First-principles data

hexagonal wurtzite Al0.75Y0.25N(0001) slab between the Hf-terminated (111) surfaces of two HfN electrodes shorted together, ordered-alloy slab of 8 cation planes, minority cations forming zigzag chains, NaCl-structure HfN strained to fit the slab, abrupt single-domain approximation, interface where the polarization points out of the slab by r²SCAN+rVV10 (remark: not checked against measurements) => interfacial N–Hf contact density (N in the film, Hf in the electrode) 2.7 per nm², length of the shortest contact between nitrogen in the film and hafnium in the electrode 2.41 Å, average length of interfacial contacts between N atoms of the film and Hf atoms of the electrode 2.41 Å, interfacial Al–Hf contact density (Al in the film, Hf in the electrode) 24.2 per nm², length of the shortest contact between aluminum in the film and hafnium in the electrode 2.95 Å, average length of interfacial contacts between Al atoms of the film and Hf atoms of the electrode 3.06 Å